r2SCAN meta-GGA predicts that PbPaVO₅ (C2/c, no. 15) has a V-projected spin moment magnitude from a calculation with spin-orbit coupling of 1.36 Bohr magnetons and a total m_s (with SOC) of 1.97 μB per formula unit.
r2SCAN meta-GGA predicts that RhPt₆Cu (C2/m, no. 12) has a Rh-projected spin moment magnitude from a calculation with spin-orbit coupling of 0.56 Bohr magnetons, a Pt-projected spin moment magnitude from a calculation with spin-orbit coupling of 0.12 Bohr magnetons and a total m_s (with SOC) of 1.25 μB per formula unit.
r2SCAN meta-GGA predicts that Ti₂TaPtN (P4/mmm, no. 123) has a Ti-projected spin moment magnitude from a calculation with spin-orbit coupling of 0.25 Bohr magnetons and a total m_s (with SOC) of 1.06 μB per formula unit.
r2SCAN+rVV10 gives CaEuAu2Bi2 (P3m1) a Eu-projected spin moment magnitude from a calculation with spin-orbit coupling of 6.83 Bohr magnetons and a total m_s (with SOC) of 6.97 μB per formula unit.
r2SCAN meta-GGA predicts that Gd₃CuSnS₇ (P6₃, no. 173) has a Gd-projected spin moment magnitude from a calculation with spin-orbit coupling of 6.94 Bohr magnetons and a total m_s (with SOC) of 6.97 μB per formula unit.
r2SCAN+rVV10 gives Rb2CuPuBr6 (C2/m) a Pu-projected spin moment magnitude from a calculation with spin-orbit coupling of 4.62 Bohr magnetons.
r2SCAN meta-GGA gives Bi2CmO4I (P4/mmm) a Cm spin moment magnitude (with SOC) of 6.32 Bohr magnetons.
r2SCAN+U predicts that MnSnF₆ (Fm3̄m, no. 225) has a Mn-projected spin moment magnitude from a calculation with spin-orbit coupling of 4.27 Bohr magnetons.
r2SCAN meta-GGA gives HfCrP (P-62m) a Cr-projected spin moment magnitude from a calculation with spin-orbit coupling of 2.21 Bohr magnetons and a total m_s (with SOC) of 2.14 μB per formula unit.
r2SCAN+rVV10 predicts that Na2Ni2NpTe4 (C2/m) has a Ni-projected spin moment magnitude from a calculation with spin-orbit coupling of 0.80 Bohr magnetons, a Np-projected spin moment magnitude from a calculation with spin-orbit coupling of 3.39 Bohr magnetons and a total m_s (with SOC) of 1.48 μB per formula unit.
r2SCAN+U predicts that CsRbNpCl₆ (P3̄1c, no. 163) has a Np-projected spin moment magnitude from a calculation with spin-orbit coupling of 2.73 Bohr magnetons and a total m_s (with SOC) of 2.87 μB per formula unit.
r2SCAN meta-GGA gives ZrMnSb₂ (P3̄m1, no. 164) a Zr-projected spin moment magnitude from a calculation with spin-orbit coupling of 0.16 Bohr magnetons, a Mn-projected spin moment magnitude from a calculation with spin-orbit coupling of 4.02 Bohr magnetons and a total m_s (with SOC) of 4.22 μB per formula unit.
r2SCAN meta-GGA gives KPtO₂ (Cmcm, no. 63) a Pt-projected spin moment magnitude from a calculation with spin-orbit coupling of 0.24 Bohr magnetons and an O-projected spin moment magnitude from a calculation with spin-orbit coupling of 0.19 Bohr magnetons.
r2SCAN meta-GGA predicts that Cr₂Rh₈Pt (C2/m, no. 12) has a Cr-projected spin moment magnitude from a calculation with spin-orbit coupling of 2.58 Bohr magnetons.
r2SCAN+U predicts that CoSnO3 (R3c) has a Co-projected spin moment magnitude from a calculation with spin-orbit coupling of 2.57 Bohr magnetons.
r2SCAN meta-GGA predicts that EuAuIn₄ (Cmcm, no. 63) has a Eu-projected spin moment magnitude from a calculation with spin-orbit coupling of 6.83 Bohr magnetons.